Relaxed structures from a DFT study of CH3F adsorbed on Al-terminated NiAl(100)

They can include metastable forms and reference structures, such as a clean host or a free molecule. Learned potentials proposed many of the starting structures, and made any amorphous part.

A slab (Al48CFH3Ni36), relaxed in rev-vdW-DF2 with the first 48 atoms held:
89
Lattice="10.3862 0 0 -3.9947 9.5872 0 0 0 27.5" pbc="T T F"
Al 1.997 0.4 6
Al 5.992 1.198 6
Al -0.399 1.997 6
Al 3.595 2.796 6
Al 7.59 3.595 6
Al 1.198 4.394 6
Al 5.193 5.193 6
Al -1.198 5.992 6
Al 2.796 6.791 6
Al 6.791 7.59 6
Al 0.399 8.389 6
Al 4.394 9.188 6
Ni 0 0 7.44
Ni 3.995 0.799 7.44
Ni 7.989 1.598 7.44
Ni 1.598 2.397 7.44
Ni 5.593 3.196 7.44
Ni -0.799 3.995 7.44
Ni 3.196 4.794 7.44
Ni 7.19 5.593 7.44
Ni 0.799 6.392 7.44
Ni 4.794 7.19 7.44
Ni -1.598 7.989 7.44
Ni 2.397 8.788 7.44
Al 1.997 0.4 8.881
Al 5.992 1.198 8.881
Al -0.399 1.997 8.881
Al 3.595 2.796 8.881
Al 7.59 3.595 8.881
Al 1.198 4.394 8.881
Al 5.193 5.193 8.881
Al -1.198 5.992 8.881
Al 2.796 6.791 8.881
Al 6.791 7.59 8.881
Al 0.399 8.389 8.881
Al 4.394 9.188 8.881
Ni 0 0 10.321
Ni 3.995 0.799 10.321
Ni 7.989 1.598 10.321
Ni 1.598 2.397 10.321
Ni 5.593 3.196 10.321
Ni -0.799 3.995 10.321
Ni 3.196 4.794 10.321
Ni 7.19 5.593 10.321
Ni 0.799 6.392 10.321
Ni 4.794 7.19 10.321
Ni -1.598 7.989 10.321
Ni 2.397 8.788 10.321
Al 1.995 0.416 11.775
Al 5.987 1.203 11.76
Al -0.392 2.005 11.781
Al 3.589 2.801 11.784
Al 7.604 3.598 11.774
Al 1.199 4.394 11.778
Al 5.177 5.188 11.773
Al -1.192 5.987 11.783
Al 2.789 6.781 11.782
Al 6.795 7.588 11.76
Al 0.401 8.374 11.774
Al 4.396 9.189 11.758
Ni 4.004 0.778 13.233
Ni 7.975 1.592 13.219
Ni 5.62 3.197 13.245
Ni 7.162 5.589 13.221
Ni 4.805 7.198 13.22
Ni -1.602 8.01 13.232
Ni 2.401 8.803 13.209
Ni 6.391 9.569 13.226
Ni 1.593 2.414 13.333
Ni -0.782 3.993 13.317
Ni 3.182 4.793 13.318
Ni 0.797 6.38 13.324
Al 1.996 0.397 14.634
Al 6.001 1.189 14.622
Al -0.437 1.945 14.62
Al 3.645 2.765 14.61
Al 7.597 3.596 14.641
Al 1.198 4.401 14.627
Al 5.19 5.201 14.634
Al -1.258 6.022 14.611
Al 2.828 6.845 14.627
Al 6.786 7.589 14.622
Al 0.408 8.392 14.641
Al 4.392 9.187 14.621
F 1.282 4.269 16.677
H 1.015 6.145 17.48
H -0.399 5.008 17.603
C 0.687 5.123 17.698
H 1.077 4.739 18.644

A slab (Al48CFH3Ni36), relaxed in rev-vdW-DF2 with the first 48 atoms held:
89
Lattice="10.3862 0 0 -3.9947 9.5872 0 0 0 27.5" pbc="T T F"
Al 1.997 0.4 6
Al 5.992 1.198 6
Al -0.399 1.997 6
Al 3.595 2.796 6
Al 7.59 3.595 6
Al 1.198 4.394 6
Al 5.193 5.193 6
Al -1.198 5.992 6
Al 2.796 6.791 6
Al 6.791 7.59 6
Al 0.399 8.389 6
Al 4.394 9.188 6
Ni 0 0 7.44
Ni 3.995 0.799 7.44
Ni 7.989 1.598 7.44
Ni 1.598 2.397 7.44
Ni 5.593 3.196 7.44
Ni -0.799 3.995 7.44
Ni 3.196 4.794 7.44
Ni 7.19 5.593 7.44
Ni 0.799 6.392 7.44
Ni 4.794 7.19 7.44
Ni -1.598 7.989 7.44
Ni 2.397 8.788 7.44
Al 1.997 0.4 8.881
Al 5.992 1.198 8.881
Al -0.399 1.997 8.881
Al 3.595 2.796 8.881
Al 7.59 3.595 8.881
Al 1.198 4.394 8.881
Al 5.193 5.193 8.881
Al -1.198 5.992 8.881
Al 2.796 6.791 8.881
Al 6.791 7.59 8.881
Al 0.399 8.389 8.881
Al 4.394 9.188 8.881
Ni 0 0 10.321
Ni 3.995 0.799 10.321
Ni 7.989 1.598 10.321
Ni 1.598 2.397 10.321
Ni 5.593 3.196 10.321
Ni -0.799 3.995 10.321
Ni 3.196 4.794 10.321
Ni 7.19 5.593 10.321
Ni 0.799 6.392 10.321
Ni 4.794 7.19 10.321
Ni -1.598 7.989 10.321
Ni 2.397 8.788 10.321
Al 1.996 0.417 11.773
Al 5.986 1.201 11.76
Al -0.393 2.007 11.782
Al 3.589 2.8 11.784
Al 7.604 3.599 11.774
Al 1.199 4.394 11.777
Al 5.177 5.189 11.775
Al -1.192 5.988 11.783
Al 2.792 6.781 11.781
Al 6.794 7.587 11.76
Al 0.402 8.374 11.774
Al 4.394 9.186 11.758
Ni 4.004 0.774 13.243
Ni 7.977 1.589 13.21
Ni 5.616 3.195 13.235
Ni 7.167 5.588 13.23
Ni 4.809 7.197 13.225
Ni -1.605 8.016 13.222
Ni 2.397 8.804 13.218
Ni 6.389 9.574 13.221
Ni 1.593 2.41 13.32
Ni -0.789 3.999 13.321
Ni 3.178 4.792 13.332
Ni 0.805 6.377 13.318
Al 1.991 0.399 14.634
Al 6.004 1.193 14.622
Al -0.437 1.948 14.627
Al 3.643 2.762 14.61
Al 7.592 3.588 14.642
Al 1.192 4.392 14.627
Al 5.194 5.195 14.634
Al -1.251 6.034 14.608
Al 2.83 6.846 14.621
Al 6.789 7.594 14.622
Al 0.402 8.383 14.642
Al 4.394 9.19 14.62
F 1.336 4.346 16.676
H -0.536 4.075 17.486
H 0.152 5.756 17.591
C 0.35 4.684 17.695
H 0.831 4.429 18.644

A slab (Al48CFH3Ni36), relaxed in rev-vdW-DF2 with the first 48 atoms held:
89
Lattice="10.3862 0 0 -3.9947 9.5872 0 0 0 27.5" pbc="T T F"
Al 1.997 0.4 6
Al 5.992 1.198 6
Al -0.399 1.997 6
Al 3.595 2.796 6
Al 7.59 3.595 6
Al 1.198 4.394 6
Al 5.193 5.193 6
Al -1.198 5.992 6
Al 2.796 6.791 6
Al 6.791 7.59 6
Al 0.399 8.389 6
Al 4.394 9.188 6
Ni 0 0 7.44
Ni 3.995 0.799 7.44
Ni 7.989 1.598 7.44
Ni 1.598 2.397 7.44
Ni 5.593 3.196 7.44
Ni -0.799 3.995 7.44
Ni 3.196 4.794 7.44
Ni 7.19 5.593 7.44
Ni 0.799 6.392 7.44
Ni 4.794 7.19 7.44
Ni -1.598 7.989 7.44
Ni 2.397 8.788 7.44
Al 1.997 0.4 8.881
Al 5.992 1.198 8.881
Al -0.399 1.997 8.881
Al 3.595 2.796 8.881
Al 7.59 3.595 8.881
Al 1.198 4.394 8.881
Al 5.193 5.193 8.881
Al -1.198 5.992 8.881
Al 2.796 6.791 8.881
Al 6.791 7.59 8.881
Al 0.399 8.389 8.881
Al 4.394 9.188 8.881
Ni 0 0 10.321
Ni 3.995 0.799 10.321
Ni 7.989 1.598 10.321
Ni 1.598 2.397 10.321
Ni 5.593 3.196 10.321
Ni -0.799 3.995 10.321
Ni 3.196 4.794 10.321
Ni 7.19 5.593 10.321
Ni 0.799 6.392 10.321
Ni 4.794 7.19 10.321
Ni -1.598 7.989 10.321
Ni 2.397 8.788 10.321
Al 1.981 0.395 11.774
Al 5.999 1.194 11.782
Al -0.404 1.988 11.782
Al 3.598 2.794 11.76
Al 7.592 3.581 11.774
Al 1.199 4.393 11.758
Al 5.191 5.21 11.773
Al -1.204 5.995 11.76
Al 2.803 6.8 11.782
Al 6.785 7.594 11.784
Al 0.413 8.393 11.774
Al 4.395 9.187 11.777
Ni 3.971 0.795 13.228
Ni 1.613 2.404 13.225
Ni 5.586 3.222 13.222
Ni -0.798 4.01 13.216
Ni 3.193 4.779 13.222
Ni 7.2 5.568 13.242
Ni 0.786 6.384 13.212
Ni -1.573 7.989 13.236
Ni 7.995 1.584 13.319
Ni 4.788 7.204 13.323
Ni 2.409 8.792 13.322
Ni 6.375 9.586 13.328
Al 1.998 0.402 14.634
Al 5.937 1.24 14.606
Al -0.367 2.052 14.623
Al 3.593 2.8 14.621
Al 7.594 3.591 14.642
Al 1.197 4.396 14.62
Al 5.187 5.192 14.634
Al -1.187 5.986 14.622
Al 2.758 6.741 14.626
Al 6.839 7.557 14.61
Al 0.402 8.383 14.643
Al 4.39 9.187 14.626
F 4.524 9.124 16.675
H 2.643 9.077 17.51
H 7.501 1.091 17.558
C 7.586 0.007 17.692
H 4.054 9.317 18.644

A slab (Al48CFH3Ni36), relaxed in rev-vdW-DF2 with the first 48 atoms held:
89
Lattice="10.3862 0 0 -3.9947 9.5872 0 0 0 27.5" pbc="T T F"
Al 1.997 0.4 6
Al 5.992 1.198 6
Al -0.399 1.997 6
Al 3.595 2.796 6
Al 7.59 3.595 6
Al 1.198 4.394 6
Al 5.193 5.193 6
Al -1.198 5.992 6
Al 2.796 6.791 6
Al 6.791 7.59 6
Al 0.399 8.389 6
Al 4.394 9.188 6
Ni 0 0 7.44
Ni 3.995 0.799 7.44
Ni 7.989 1.598 7.44
Ni 1.598 2.397 7.44
Ni 5.593 3.196 7.44
Ni -0.799 3.995 7.44
Ni 3.196 4.794 7.44
Ni 7.19 5.593 7.44
Ni 0.799 6.392 7.44
Ni 4.794 7.19 7.44
Ni -1.598 7.989 7.44
Ni 2.397 8.788 7.44
Al 1.997 0.4 8.881
Al 5.992 1.198 8.881
Al -0.399 1.997 8.881
Al 3.595 2.796 8.881
Al 7.59 3.595 8.881
Al 1.198 4.394 8.881
Al 5.193 5.193 8.881
Al -1.198 5.992 8.881
Al 2.796 6.791 8.881
Al 6.791 7.59 8.881
Al 0.399 8.389 8.881
Al 4.394 9.188 8.881
Ni 0 0 10.321
Ni 3.995 0.799 10.321
Ni 7.989 1.598 10.321
Ni 1.598 2.397 10.321
Ni 5.593 3.196 10.321
Ni -0.799 3.995 10.321
Ni 3.196 4.794 10.321
Ni 7.19 5.593 10.321
Ni 0.799 6.392 10.321
Ni 4.794 7.19 10.321
Ni -1.598 7.989 10.321
Ni 2.397 8.788 10.321
Al 1.991 0.39 11.782
Al 5.998 1.195 11.76
Al -0.398 1.98 11.773
Al 3.594 2.798 11.758
Al 7.588 3.61 11.774
Al 1.195 4.396 11.76
Al 5.198 5.203 11.781
Al -1.205 5.996 11.782
Al 2.812 6.796 11.774
Al 6.79 7.59 11.777
Al 0.385 8.385 11.774
Al 4.4 9.184 11.784
Ni 4.007 0.807 13.212
Ni 7.98 1.622 13.241
Ni 1.6 2.411 13.223
Ni 5.592 3.181 13.215
Ni -0.792 3.968 13.223
Ni 3.181 4.787 13.224
Ni 0.824 6.396 13.227
Ni 2.372 8.788 13.237
Ni 7.186 5.606 13.319
Ni 4.81 7.191 13.327
Ni -1.61 7.986 13.321
Ni -3.989 9.573 13.323
Al 2.035 0.449 14.626
Al 5.98 1.205 14.622
Al -0.394 1.998 14.634
Al 3.597 2.795 14.62
Al 7.586 3.599 14.642
Al 1.201 4.391 14.621
Al 5.16 5.139 14.624
Al -1.143 5.952 14.606
Al 2.796 6.788 14.634
Al 6.794 7.59 14.626
Al 0.396 8.394 14.643
Al 4.346 9.22 14.61
F 6.66 7.658 16.674
H 7.642 6.07 17.538
H -1.855 7.658 17.531
C -2.813 7.153 17.693
H 7.104 7.419 18.644

A slab (Al48CFH3Ni36), relaxed in rev-vdW-DF2 with the first 48 atoms held:
89
Lattice="10.3862 0 0 -3.9947 9.5872 0 0 0 27.5" pbc="T T F"
Al 1.997 0.4 6
Al 5.992 1.198 6
Al -0.399 1.997 6
Al 3.595 2.796 6
Al 7.59 3.595 6
Al 1.198 4.394 6
Al 5.193 5.193 6
Al -1.198 5.992 6
Al 2.796 6.791 6
Al 6.791 7.59 6
Al 0.399 8.389 6
Al 4.394 9.188 6
Ni 0 0 7.44
Ni 3.995 0.799 7.44
Ni 7.989 1.598 7.44
Ni 1.598 2.397 7.44
Ni 5.593 3.196 7.44
Ni -0.799 3.995 7.44
Ni 3.196 4.794 7.44
Ni 7.19 5.593 7.44
Ni 0.799 6.392 7.44
Ni 4.794 7.19 7.44
Ni -1.598 7.989 7.44
Ni 2.397 8.788 7.44
Al 1.997 0.4 8.881
Al 5.992 1.198 8.881
Al -0.399 1.997 8.881
Al 3.595 2.796 8.881
Al 7.59 3.595 8.881
Al 1.198 4.394 8.881
Al 5.193 5.193 8.881
Al -1.198 5.992 8.881
Al 2.796 6.791 8.881
Al 6.791 7.59 8.881
Al 0.399 8.389 8.881
Al 4.394 9.188 8.881
Ni 0 0 10.321
Ni 3.995 0.799 10.321
Ni 7.989 1.598 10.321
Ni 1.598 2.397 10.321
Ni 5.593 3.196 10.321
Ni -0.799 3.995 10.321
Ni 3.196 4.794 10.321
Ni 7.19 5.593 10.321
Ni 0.799 6.392 10.321
Ni 4.794 7.19 10.321
Ni -1.598 7.989 10.321
Ni 2.397 8.788 10.321
Al 1.998 0.399 11.777
Al 5.976 1.193 11.774
Al -0.393 1.993 11.782
Al 3.589 2.787 11.782
Al 7.593 3.593 11.76
Al 1.2 4.38 11.775
Al 5.195 5.193 11.758
Al -1.2 6.008 11.774
Al 2.791 6.795 11.76
Al 6.798 7.598 11.781
Al 0.393 8.393 11.784
Al 4.408 9.191 11.774
Ni 7.963 1.594 13.223
Ni 5.605 3.203 13.223
Ni -0.804 4.019 13.227
Ni 3.198 4.808 13.213
Ni 7.189 5.576 13.224
Ni 0.809 6.368 13.238
Ni 4.78 7.184 13.215
Ni 2.423 8.789 13.241
Ni 0.014 0.001 13.319
Ni 3.979 0.799 13.323
Ni 1.6 2.384 13.322
Ni -1.603 8.004 13.326
Al 1.996 0.401 14.626
Al 5.991 1.203 14.634
Al -0.457 2.033 14.606
Al 3.626 2.85 14.626
Al 7.586 3.596 14.622
Al 1.205 4.393 14.643
Al 5.191 5.194 14.62
Al -1.202 5.99 14.634
Al 2.807 6.783 14.622
Al 6.753 7.539 14.624
Al 0.449 8.357 14.61
Al 4.399 9.185 14.643
F 2.111 0.301 16.674
H 1.377 2.026 17.523
H 0.271 0.581 17.552
C 1.294 0.947 17.695
H 1.732 0.63 18.645
